Computed values

Q: What does transition-state theory on r2SCAN+rVV10 (no better than guessing on published processes) give for the initial uptake of MoO2Cl2 after the inhibitor acetylacetone (enol) (100 Pa; a full layer wherever it stays) on clean Co(0001) compared with amorphous HfO2 with an OH density of 6.7 nm⁻² (precursor supplied at 10 Pa) (remark: this method missed its lab check on sticking probabilities; first steps on ideal surfaces, not a film's selectivity; one patch of a glass that a learned potential made; the limits are for a further step that takes 1 s or no time; this approach missed its lab check on selectivity; uptake on Co(0001) is rough; uptake on HfO2 is rough)?
A: The lower limit of log10 r_uptake(Co(0001)) − log10 r_uptake(HfO2) at 250 °C is 0.7, the lower limit of log10 r_uptake(Co(0001)) − log10 r_uptake(HfO2) at 400 °C is -2.3, the upper limit of the common logarithm of the uptake rate on Co(0001) divided by that on HfO2, 250 °C is 2.9 and the upper limit of the common logarithm of the uptake rate on Co(0001) divided by that on HfO2, 400 °C is 2.4.